Simulation summary

Within OFR2, Sc3VRu4 [R-3m] (biaxially strained by +0.75% in the (0001) plane) is found to have a N(E) within ~0.2 eV of E_F of 0.596 states/eV per atom.
Within SCAN, rock-salt SrO [Fm-3m] (biaxially strained by +3% in the (110) plane) is found to have a strain energy E_s of 17.79 meV atom⁻¹ and a mean in-plane stress (negative in compression) of 5.378 GPa.